At the r2SCAN+rVV10+SOC level, Ag$_{2}$CdGeCl$_{6}$ (R3, no. 146) shows an E$_{form}$ of -0.94 eV/atom. At the PET-OMAD-S (machine-learned potential) level, TiTaMoRh (F-43m) shows an E$_{form}$ of -0.44 eV/atom. According to r²SCAN, TaCu (Cmcm, no. 63) has an E$_{form}$ of 0.12 eV/atom. At the HSE06 level, TaNbCr$_{4}$ (F-43m, no. 216) shows an E$_{form}$ of 0.64 eV/atom. According to HSE06, BaAs$_{2}$ (C2/c, no. 15) has an E$_{form}$ of -0.84 eV/atom. At the r²SCAN level, Cd$_{4}$HgSe$_{2}$Te$_{3}$ (R3m, no. 160) shows an E$_{form}$ of -0.54 eV/atom. According to LDA, MgScPtCu (F-43m, no. 216) has an E$_{form}$ of -0.68 eV/atom. According to r²SCAN, hexagonal HfB$_{2}$ has an E$_{form}$ of -1.07 eV/atom. Experiment gives it a formation enthalpy of -336.1 kJ/mol (298 K). According to AM05, CsNaTe (P-6m2, no. 187) has an E$_{form}$ of -0.91 eV/atom. At the SCAN+rVV10 level, HgSiF$_{6}$ (R-3, no. 148) shows an E$_{form}$ of -2.73 eV/atom. According to TM, BaNi$_{3}$Ag$_{2}$ (P6/mmm, no. 191) has an E$_{form}$ of 0.18 eV/atom. According to HSE06+D3(BJ), Hf$_{2}$N$_{2}$AtBr (C2/c, no. 15) has an E$_{form}$ of -1.77 eV/atom. According to LDA, Re$_{3}$S$_{5}$Se (P3m1, no. 156) (remark: doubtful: it relaxed to a cell whose proportions differ from the given one's by over 8%) has an E$_{form}$ of -0.42 eV/atom. At the r²SCAN level, NbAuAl (P6$_{3}$/mmc, no. 194) shows an E$_{form}$ of -0.33 eV/atom. According to r2SCAN+SOC, Hf$_{2}$Zr$_{2}$CN$_{3}$ (P3m1, no. 156) has an E$_{form}$ of -1.64 eV/atom. At the PET-OMat-S (machine-learned potential) level, Nb$_{2}$V$_{2}$Au$_{3}$ (P3m1, no. 156) (remark: not the ground state) shows an E$_{form}$ of 0.15 eV/atom. At the r²SCAN level, Ag2ZnSnS4 (I-42m) shows an E$_{form}$ of -0.48 eV/atom. At the MACE-MPA-0 (machine-learned potential) level, SrCa$_{4}$O$_{5}$ (C2/m, no. 12) shows an E$_{form}$ of -3.03 eV/atom. At the r²SCAN level, GaAl$_{4}$As$_{5}$ (I-4, no. 82) shows an E$_{form}$ of -0.60 eV/atom. At the r2SCAN+D3(BJ) level, SbAsTe3 (Cm) shows an E$_{form}$ of -0.05 eV/atom. At the PET-OMat-S (machine-learned potential) level, Ga2AlAsSb2 (Imm2) shows an E$_{form}$ of -0.21 eV/atom. According to HSE06, FrRbSe$_{4}$ (C2/m, no. 12) (remark: doubtful: it relaxed to a cell whose proportions differ from the given one's by over 8%) has an E$_{form}$ of -0.60 eV/atom. According to BEEF-vdW, SrYPt$_{2}$Zn$_{2}$ (P-3m1, no. 164) has an E$_{form}$ of -0.84 eV/atom. According to OFR2, ZrNiCu$_{4}$ (F-43m, no. 216) has an E$_{form}$ of -0.17 eV/atom.